Computed values

Q: What does r2SCAN give for Rb2CaCdF6 (I4/m)?
A: The cell volume per atom is 17.3 Å^3/atom.

Task: estimate the r2SCAN result for HfTa2B2C2 (P-6m2).
Answer: cell volume per atom 10.6 Å^3/atom